formula; space group; method; result
Sn3Ag2Ba; P6/mmm, hexagonal; MACE-MPA-0 (machine-learned potential); "Hill shear modulus 13.42 GPa; Young's modulus (Voigt–Reuss–Hill average) 36.12 GPa; C11 57.17 GPa; C12 27.32 GPa; C13 28.46 GPa; C33 72.01 GPa"
Ga3AlP3As; Pm, monoclinic; DFT-r2SCAN; "Hill shear modulus 53.08 GPa; Young's modulus (Voigt–Reuss–Hill average) 131.7 GPa; Poisson's ratio (Hill) 0.240; Vickers hardness H_V from an empirical formula 8.016 GPa; longitudinal wave velocity of the polycrystalline aggregate 6.222 km/s"
MgCd2ZnS4; R3m; SevenNet-0 (machine-learned potential); "Hill shear modulus 19.15 GPa; Young's modulus (Voigt–Reuss–Hill average) 51.64 GPa; C11 87.32 GPa; C12 43.13 GPa; C13 37.88 GPa; C33 99.11 GPa"
WMo2Mn6; Fmmm, orthorhombic; SevenNet-l3i5 (machine-learned potential); "Hill shear modulus 63.00 GPa; Young's modulus (Voigt–Reuss–Hill average) 162.5 GPa; highest Gamma-point phonon wavenumber of the calculated cell 235.1 cm^-1; Poisson's ratio (Hill) 0.290; longitudinal wave velocity of the polycrystalline aggregate 4.581 km/s; polycrystalline transverse sound velocity 2.492 km/s"